| Crystal | Symmetry | Method | Result |
|---|---|---|---|
| Pd3AgZn4 | Pmmm | r2SCAN | DOS at the Fermi level 0.29 per eV per atom |
| A-site-ordered perovskite HoCu3Mn4O12 | - | r²SCAN+U | shortest Mn–O distance 1.92 Å; shortest Cu–O distance 1.96 Å; shortest Ho–O distance 2.51 Å |